Calculated properties

titanium mononitride (space group No. 225), A step (close-packed, with a square microfacet) on the N-ended (111) surface, no reconstruction, monolayer-high by LDA on rescaled PBEsol geometries (remark: the same calculation in r2SCAN+rVV10 missed its lab check; the unreconstructed terrace may be unstable against steps) => isolated-ledge energy per unit length extrapolated from vicinal surfaces with 4.3–12.0 Å wide terraces -335.1 meV/Å
bare Ge(100), with buckled dimers (p(2×2)), C atom (in C6H14N; bonded to 3 H and C; one of 4 alike) of the adsorbed product of the step SiH3(NiPr2) → SiH3* + NiPr2*, coverage 0.78 per nm² by r2SCAN+rVV10 (remark: the product may have lower forms) => interatomic distance between bonded C and H atoms 1.09 angstrom, d(C–C) 1.53 angstrom, Δz above the uppermost heavy atom of the adsorbate-free surface 2.0 angstrom
ZnO (space group P63mc), wurtzite structure, in uniaxial strain normal to (10-10), lateral lattice held by DFT (r2SCAN) => Zn-O bond length (most elongated bond of this type) under a tensile strain of 0% 1.973 angstrom, Zn-O bond length (most elongated bond of this type) under a tensile strain of 1.2% 1.981 angstrom, Zn-O bond length (most elongated bond of this type) under a tensile strain of 3% 1.995 angstrom, Zn-O bond length (most elongated bond of this type) under a tensile strain of 6% 2.021 angstrom, Zn-O bond length (most elongated bond of this type) under a tensile strain of 9% 2.056 angstrom, Zn-O bond length (most elongated bond of this type) under a tensile strain of 12% 2.100 angstrom
wurtzite AlN (space group P63mc), Ca on Al's site next to O on N's site, in its lowest form at each charge by DD-r2SCAN (remark: not checked against measurements) => relaxation volume in charge state 0 10.2 Å3, slope of the defect formation energy versus biaxial strain in the (001) plane (tensile positive) for charge state 0 -270 meV/%, dE_f/dε for uniaxial stress ∥ [100] (ε > 0 in tension, q = 0, min. over orientations) -109 meV/%, maximum ∂E<sub>form</sub>/∂ε over orientations, uniaxial tension along [100] with lateral relaxation, charge state 0 -71 meV/%
interstitial O near the SiO<sub>2</sub>/Si<sub>0.75</sub>Ge<sub>0.25</sub>(001) interface, with Si<sub>0.75</sub>Ge<sub>0.25</sub> strained to match Si, 1.8 Å into the Si0.75Ge0.25 from interface 1, bonded to 2 Si at charge 0, bonded to 2 Si at charge -2, Fermi level at the VBM of Si0.75Ge0.25, against O2 molecules by DFT (r2SCAN) (remark: one site in one model; the defect moves or rebonds away from this site; not checked against measurements) => E^f (q = 0) -3.95 eV
gaseous Se(tBu)2, name: bis(tert-butyl)selenium by binary-encounter-Bethe (BEB) theory on G0W0 levels//ωB97X-D3(BJ) (remark: not checked against measurements) => 50 eV total electron ionisation (EI) cross-section 27.6 Å², 70 eV total electron ionisation (EI) cross-section 28.7 Å², 100 eV total electron ionisation (EI) cross-section 27.4 Å², 200 eV total electron ionisation (EI) cross-section 21.2 Å², 500 eV total electron ionisation (EI) cross-section 12.2 Å², 1000 eV total electron ionisation (EI) cross-section 7.31 Å²
amorphous Ga-Zn-O with Ga:Zn = 2:1, Ga atom (bonded to 4 O; 3.22 Å from the defect) at interstitial H (charge +1; as a hydroxyl; nearest metals Ga at 2.4 Å, Ga at 2.6 Å, Zn at 2.6 Å, Ga at 2.6 Å and Zn at 3.2 Å) by DFT (r2SCAN) (remark: such values missed their lab check; a learned potential made the glass) => ⁷¹Ga NMR quadrupolar coupling parameter C_Q -12.8 MHz, EFG asymmetry parameter η 0.68
amorphous Ga-Zn-O with Ga:Zn = 5:1, O atom (bonded to 3 Ga at 1.87 to 1.91 Å), no defects, quench #4 by HSE06 on r2SCAN geometries (remark: such values missed their lab check; a learned potential made the glass) => ¹⁷O quadrupole coupling constant (C_Q) 5.87 MHz
gas-phase dissociative ionization e⁻ + PtCl2(PMe3) → PtCl2 + PMe3⁺ + 2 e⁻ by r2SCAN-D4//ωB97X-D3(BJ) (remark: not checked against measurements) => 0 K thermochemical limit for the reaction 10.46 eV
Zn2SnO4 (P4122) with Zr on 12.5% of the Zn sites (3.1×10²¹ cm⁻³), periodic array of neutral dopants, site beside 4 O, at the undoped r2SCAN lattice, site symmetry 1, no spin-orbit coupling by LAK on r2SCAN geometries (remark: not checked against measurements; the host is distorted throughout the cell; another form is close in energy, and other methods may prefer it; one dopant per cell can't show mixed charge states) => number of itinerant carriers in the host bands per dopant 0.00
GaN(0001), with OH on three in four of the top Ga atoms and H2O on the rest, reaction O-H* + Ti(NMe2)4 → O-Ti(NMe2)3* + HNMe2 (first ligand exchange), 1.05 nm² cell by r2SCAN+rVV10 (remark: other bonds change too; the polar slab has an unscreened field; the saddle covers only a later part of the step; the saddle may be that of another motion) => TS distance between the H and N atoms that become bonded 1.04 angstrom, TS distance between the Ti and O atoms that become bonded 2.60 angstrom, TS bond length of the O–H bond that is cleaved 2.62 angstrom, TS bond length of the Ti–N bond that is cleaved 2.15 angstrom, lower bound on the magnitude of the imaginary frequency at the transition state 48 1/cm
SiO2 on Si0.5Ge0.5(001) strained to Si, O atom (bonded to 2 Si at 1.63 to 1.65 Å with an angle of 132°; 3.3 Å from the defect's centre; 1.8 Å into the amorphous SiO2 from the interface) at an O vacancy (charge 0; 0.4 Å into the Si0.5Ge0.5 from the interface) in a stack by HSE06 ΔSCF (remark: atoms' shifts narrowly missed their lab check; one small model of the interface; the alloy is an ordered stand-in) => oxygen 1s binding energy minus its average over the interior of the amorphous SiO<sub>2</sub> lacking the defect -0.76 eV
cubic BN (F-43m) with C on 3.12% of the B sites (2.7×10²¹ cm⁻³), periodic array of neutral dopants, at the undoped r2SCAN lattice, site symmetry 3m, no spin-orbit coupling by HSE06 on r2SCAN geometries (remark: not checked against measurements; the valence band edge is ill-defined) => change in energy with doping of the lowest level split from the top of the valence band, for minority spin -0.927 eV, spectral weight of the lowest VBM-derived level (minority spin) 10 %, ΔE on doping, 2nd-lowest split VBM level (minority spin) -0.070 eV, 2nd-lowest E<sub>v</sub> sublevel spectral weight (minority spin) 65 %, doping shift of the third-lowest component of the split valence band edge, minority spin 0.549 eV, spectral weight of the 3rd-lowest sublevel of the split valence band maximum, minority-spin channel 23 %
In-Ga-Zn oxide (amorphous, 1:1:4 metal atomic ratio), O atom (bonded to 1 In, 1 Ga and 1 Zn; 2.79 Å from the defect) at an O vacancy with one H 3.0 Å away (charge -1; as H on metal; the missing O was bonded to 1 In and 2 Zn; the metals nearest to the vacant site are In at 1.5 Å, Zn at 1.7 Å, Zn at 2.6 Å, Ga at 3.1 Å and Zn at 3.1 Å) by DFT (r2SCAN) (remark: such values missed their lab check; a learned potential made the glass; metals trap two of the electrons, and in HSE06 such forms are almost never as stable as charge +1) => ¹⁷O quadrupole coupling constant (C_Q) 4.18 MHz, EFG asymmetry parameter η 0.43
the reaction SiHCl3* → SiHCl2* + Cl* on Si-terminated MnP-type RhSi(011) (axes b < a < c) precovered with 7.6 Cl per nm², 1.58 nm² cell by rev-vdW-DF2 (remark: the layer rearranges into a higher form than its reference, and a lower one may exist) => Cl-Si separation at the saddle point for the dissociating bond 2.38 angstrom, imaginary frequency of the transition state (magnitude, rigid slab) 97 1/cm, net QTAIM charge on the adsorbate in the transition state -0.14 e, zero-point energy correction to the forward activation energy -0.03 eV
Ir (space group Fm-3m), Cu-O pair (Cu on Ir's site and O off-centre on a vacant Ir site), 108-site supercell, 1.92 Å apart, on lattice sites 2.72 Å apart, sharing 2 host neighbours, O beside 2 Ir by PBEsol on rescaled r2SCAN geometries (remark: the same calculation in r2SCAN missed its lab check on indium's pairs in Cu and Ag; may include binding to the vacancy beside O) => pair binding energy (positive when binding is favorable) 0.221 eV